First-principles data

Compound  Space group  System  Theory  Remark  Result  experiment
TiCoNiIr  Pmmm  -  r²SCAN  -  magnetization M 0.38 μB per atom  -
TlCuZrSe2S  Cmcm  -  r²SCAN  -  incompressibility 44 GPa  -
NaSrVF6  P312  -  r2SCAN+U  -  main component V_zz of the EFG tensor at F 5.97 ×10²¹ V/m²; F quadrupolar asymmetry parameter η_Q 0.23  -
CaMn6SiO12  I41/acd  -  r2SCAN+U  -  magnetization M 1.20 μB per atom  -
AgMn3Cr8S16  R3m  -  r²SCAN  metallic, and in good metals electrons carry most of the heat  Pugh ratio (K/G) 3.05; longitudinal wave speed c_L 5.80 km/s; shear wave velocity 2.77 km/s; Debye sound velocity v_D 3.12 km/s; Debye temp. 351 K; κ_ph,min 0.90 W m-1 K-1  -
Y2ZnSb  Amm2  -  r2SCAN+rVV10  -  mean Bader basin volume V_Bader of Y 18.1 Å3; mean Bader basin volume V_Bader of Zn 27.7 Å3; mean Bader basin volume V_Bader of Sb 36.4 Å3  -
Ce2OSBr2  Pmc2_1  -  r2SCAN+rVV10 shifted to the HSE06 gap  -  refractive index at 589 nm for light polarized along a 2.10; n (E ∥ b, λ = 589 nm) 2.06; refractive index n_c at 589 nm 2.13  -
Nb5VRu4  C2/m  -  r²SCAN  -  magnetization M 0.00 μB per atom  -
Sr3Ir3Zn  Cmcm  -  r²SCAN  -  formation energy per atom -0.37 eV/atom  -
Y3ScCu2  Pmc2_1  -  r²SCAN  -  density of electronic states at ε_F 0.71 per eV per atom  -
diaspore-type ScO(OH)  -  -  r²SCAN  -  formation energy relative to the convex hull 0.0 meV/atom; cohesive energy of the solid 5.83 eV/atom; density 3.27 g/cm3  ScO(OH) (orthorhombic, Cmcm): density 3020 kg/m³, or 3.02 g/cm³
RbLiNp2Te4  Cmcm  237Np Mössbauer spectroscopy  r2SCAN+rVV10  -  Np isomer shift relative to NpAl2 25 mm/s  -